{"compound": "gas-phase reaction Al(CH3O)Cl2 → AlCl2 + CH3O", "method": "optB88-vdW//PBE0-D3(BJ)", "remark": "not checked against measurements", "ΔHr(T = 298 K) [kJ/mol]": 438.9}
{"compound": "the gas-phase reaction Hf(CH3)2Cp2 + SiH(NH2)3 → HfH(CH3)Cp2 + Si(CH3)(NH2)3", "system": "second reactant: a molecular model of a hydride on nitride; surface modeled: silicon nitride", "method": "PBE0-D3(BJ)//ωB97X-D3(BJ)", "remark": "not checked against measurements", "ΔHr(T = 298 K) [kJ/mol]": -21.2}
{"compound": "gas-phase silylation reaction RhCl(CO)₂ + SiH₄ → Rh(SiH₃)(CO)₂ + HCl", "method": "ωB97M-V//ωB97X-D3(BJ)", "remark": "not checked against measurements", "ΔHr(T = 298 K) [kJ/mol]": 27.0, "ΔGr at 1 bar and 100 °C [kJ/mol]": 25.3, "ΔGr at 1 bar and 200 °C [kJ/mol]": 24.9, "ΔGr at 1 bar and 300 °C [kJ/mol]": 24.5, "ΔGr at 1 bar and 400 °C [kJ/mol]": 24.0}
{"compound": "vapor-phase oxidative addition (OA) step Ru(C₆H₆) + CH₃OH → RuH(C₆H₆)(CH₃O)", "method": "PBE0-D3(BJ)//ωB97X-D3(BJ) (ωB97X-V for some structures)", "remark": "the same calculation in ωB97M-V missed its lab check on transition metals' reaction enthalpies", "ΔHr(T = 298 K) [kJ/mol]": -148.7}
{"compound": "gas-phase reaction HfI4 + NH3 → HfI3(NH2) + HI", "method": "CCSD(T)//PBE0-D3(BJ)", "remark": "not checked against measurements", "298 K reaction enthalpy [kJ/mol]": 62.8}
{"compound": "the gas-phase reaction Cr(acac)3 + HF → CrF(acac)2 + Hacac", "system": "acac: acetylacetonato", "method": "ωB97M-V//PBE0-D3(BJ)", "remark": "not checked against measurements", "298 K reaction enthalpy [kJ/mol]": 82.6, "Gibbs free energy change of the reaction at 298 K and 1 bar [kJ/mol]": 61, "Gibbs free energy change of the reaction at 500 K and 1 bar [kJ/mol]": 46, "Gibbs free energy change of the reaction at 700 K and 1 bar [kJ/mol]": 31}
{"compound": "gas-phase reaction Al(N(CH3)2)2Cp → Al(N(CH3)2)Cp + N(CH3)2", "method": "PBE0-D3(BJ)", "remark": "not checked against measurements", "ΔHr(T = 298 K) [kJ/mol]": 332.2, "reaction entropy at 298 K and 1 bar [J/(mol K)]": 197}
{"compound": "gas-phase reaction Ru(MeCp)2 → Ru(cyclo[C(CH2)CHCHCHCH])(MeCp) + H", "method": "ωB97M(2)//PBE0-D3(BJ)", "remark": "not checked against measurements", "ΔHr(T = 298 K) [kJ/mol]": 386.9}
{"compound": "the gas-phase reaction Al(CH3CH(CH3)O)(CH3)2 + Si(O)(OSiH3)2 → Al(OSi(OSiH3)2(OCH(CH3)2))(CH3)2", "system": "second reactant: a molecular model of a silanone, which is an Si=O; surface modeled: silica", "method": "r2SCAN-D4//ωB97X-D3(BJ)", "remark": "not checked against measurements; the new group bends back onto the metal, which a surface may not allow", "ΔHr(T = 298 K) [kJ/mol]": -338.9}
{"compound": "gas-phase reaction Si3H8 → SiH3SiH + SiH4", "method": "PBE0-D3(BJ)", "ΔHr(T = 298 K) [kJ/mol]": 247.0, "reaction entropy at 298 K and 1 bar [J/(mol K)]": 147}
{"compound": "gas-phase oxidative addition MoCp(CO)(NO) + CH3OH → MoH(CH3O)Cp(CO)(NO)", "method": "r2SCAN-D4//ωB97X-D3(BJ) (ωB97X-V for some structures)", "remark": "the same calculation in ωB97M-V missed its lab check on transition metals' reaction enthalpies", "ΔHr(T = 298 K) [kJ/mol]": -103.8}
{"compound": "the gas-phase oxidative addition Ru(cymene) + H2 → RuH2(cymene)", "system": "cymene: p-cymene", "method": "PBE0-D3(BJ)//ωB97X-D3(BJ) (ωB97X-V for some structures)", "remark": "the same calculation in ωB97M-V missed its lab check on transition metals' reaction enthalpies", "ΔHr(T = 298 K) [kJ/mol]": -139.7}